Compound	Space group	Case	Method	Remark	Result
Fr$_{3}$CsCuBr$_{3}$	Amm2	-	r²SCAN	-	bulk modulus K 10 GPa
Ca$_{3}$Zn$_{2}$Ga$_{9}$	C2/m	Ta$_\text{Ca}$ (12-fold site), 1 in 6	HSE	-	energy of substitution 3.17 eV
YZn$_{4}$Ga$_{2}$(110)	Cmmm	11.6 Å film	PET-OMAD-S (machine-learned potential)	-	surface formation energy 1.16 J/m^2
Sc$_{4}$Ni$_{3}$In	C2/m	-	HSEsol+SOC	-	electronic density of states near the Fermi level (within about 0.4 eV) 0.461 states/eV per atom
Hf$_{2}$VC$_{3}$	P-3m1	Ge$_\text{C}$ (next to 3 Hf and 3 V), 1 in 12	GGA-PBEsol	-	electronic density of states near the Fermi level (within about 0.4 eV) 0.350 states/eV per atom
TlIn4I5	R-3m	neutral In-on-I antisite (site 1 of 3), 30-atom cell	r²SCAN	-	total magnetization of the cell 2 Bohr magnetons; maximum spin magnetic moment on a single atom 0.382 Bohr magnetons
MgCd$_{5}$S$_{6}$	R3	Sb$_\text{S}$ (site 4 of 4), 4.17% Sb	DD-PBE0	-	total magnetization of the cell 1 Bohr magnetons; maximum spin magnetic moment on a single atom 0.386 Bohr magnetons
Ti$_{2}$SiMoC$_{4}$	P3m1	Ga$_\text{Si}$ (site 1 of 2), 1 in 6	GGA-PBEsol	-	energy of substitution 0.78 eV
Au$_{3}$Ge$_{2}$(100)	P-1	19.5 Å film	BEEF-vdW	-	vacuum work function 4.79 eV
YCo2In	Pmma	-	r²SCAN	-	electronic density of states near the Fermi level (within about 0.2 eV) 0.658 states/eV per atom; spin polarization around the Fermi energy -30.36 %; maximum spin magnetic moment on a single atom 1.896 Bohr magnetons
La$_{2}$NBi(100)	P4/nmm	9.5 Å film	BLYP	doubtful: it includes the strain energy of another functional's geometry	surface formation energy 0.61 J/m^2
Ga2Al2P3As	Pm	neutral As vacancy, 32-atom cell	GGA-PBEsol	doubtful: the moment doesn't fit the electron count, so bands are partly filled on this k-mesh	total magnetization of the cell 0.667 Bohr magnetons; maximum spin magnetic moment on a single atom 0.076 Bohr magnetons
ZrTiC(001)	C2/m	10.8 Å film	r²SCAN	-	mean NN distance 2.172 Å; z$_{max}$ − z$_{min}$ of the slab's atomic positions 9.179 Å; min. internuclear distance 2.129 Å
β-silver gallate(100)	-	10.9 Å film	HSE	-	E$_{vac}$ − E$_{CBM}$ 4.68 eV
MgMo4Ir5	P4/mmm	neutral Mg vacancy, 40-atom cell, from the pure elements	PET-OMat-S (machine-learned potential)	-	formation energy E$_{f}$ 2.41 eV
FeIr3	Pm-3m	Pt substituting for Ir, 8.33% Pt	optB86b-vdW+SOC	-	electronic density of states near the Fermi level (within about 0.4 eV) 1.246 states/eV per atom; maximum absolute site-resolved orbital moment m$_{orb}$ 0.103 Bohr magnetons
BaPd$_{2}$SnSb	P4/nmm	neutral V$_\text{Sb}$, 30-atom cell, from the pure elements	HSE	doubtful: it includes the strain energy of another functional's geometry	formation energy E$_{f}$ 2.00 eV
Ge$_{3}$Si$_{3}$N$_{8}$	Cc	neutral V$_\text{N}$ (site 6 of 8), 28-atom cell	r²SCAN	-	mean outward relaxation of the nearest neighbours around the defect -0.070 Å; largest host-atom relaxation distance 0.214 Å
Cd$_{3}$ZnS$_{2}$Te$_{2}$	P3m1	-	PBEsol+D3(BJ)	doubtful: the gap is so narrow that the bands may be crossed or inverted	calculated band gap 0.05 eV
Sc$_{2}$Fe$_{3}$Al	P6$_{3}$/mmc	-	HSE	-	calculated band gap 0.00 eV
Co2AlSiGe2	P-4m2	-	vdW-DF3-opt2	-	electronic density of states near the Fermi level (within about 0.4 eV) 0.606 states/eV per atom; mixing enthalpy with respect to P4/nmm CoSiGe and P4/nmm CoAlGe -4.042 meV/atom
Cu$_{5}$Zn$_{2}$Al(100)	I4/mmm	5.6 Å film	GGA-PBEsol	doubtful	electronic density of states near the Fermi level (within about 0.2 eV) 0.289 states/eV per atom
K$_{2}$LiAs	Cmcm	neutral V$_\text{As}$, 32-atom cell, from the pure elements	MACE-MPA-0 (machine-learned potential)	-	formation energy E$_{f}$ 2.65 eV
La5Y3S8	R-3m	Sr substituting for La (site 1 of 3), 1 in 10	HSE	-	calculated HOMO-LUMO energy gap ΔE$_{HL}$ 0.000 eV